DFT results

r2SCAN+rVV10 gives Ba6Sn7S20 (C2/c) a mean net atomic charge of Ba from Bader analysis of 1.53 e, a mean net atomic charge of Sn from Bader analysis of 1.60 e and a mean net atomic charge of S from Bader analysis of -1.02 e.
DFT-r2SCAN gives Ti2Rh9Pd (P4/mmm) a mean net atomic charge of Ti from Bader analysis of 1.57 e, a mean net atomic charge of Rh from Bader analysis of -0.34 e and a mean net atomic charge of Pd from Bader analysis of -0.07 e.
DFT-r2SCAN predicts that monoclinic Sc7Ru3 (No. 12) has a mean net atomic charge of Sc from Bader analysis of 1.26 e and a mean net atomic charge of Ru from Bader analysis of -2.78 e.
DFT-r2SCAN gives YSc2Zr2 (P4/mbm) a mean net atomic charge of Y from Bader analysis of 1.18 e, a mean net atomic charge of Sc from Bader analysis of 0.94 e and a mean net atomic charge of Zr from Bader analysis of -1.53 e.
DFT-r2SCAN predicts that Ti2IrPt (P4/mmm) has a mean net atomic charge of Ti from Bader analysis of 1.47 e, a mean net atomic charge of Ir from Bader analysis of -1.43 e and a mean net atomic charge of Pt from Bader analysis of -1.52 e.
r2SCAN+rVV10 predicts that monoclinic C12H10Co2O11S2 (No. 15) has a mean net atomic charge of Co from Bader analysis of 1.47 e, a mean net atomic charge of H from Bader analysis of 0.43 e, a mean net atomic charge of C from Bader analysis of 0.49 e, a mean net atomic charge of O from Bader analysis of -1.26 e and a mean net atomic charge of S from Bader analysis of 0.36 e.
DFT-r2SCAN predicts that rhombohedral Ca3Ni2Zn7 (No. 166) has a mean net atomic charge of Ca from Bader analysis of 1.31 e, a mean net atomic charge of Ni from Bader analysis of -0.47 e and a mean net atomic charge of Zn from Bader analysis of -0.43 e.
DFT-r2SCAN gives hexagonal LaIr2Al3 (No. 191) a mean net atomic charge of La from Bader analysis of 1.41 e, a mean net atomic charge of Ir from Bader analysis of -3.12 e and a mean net atomic charge of Al from Bader analysis of 1.61 e.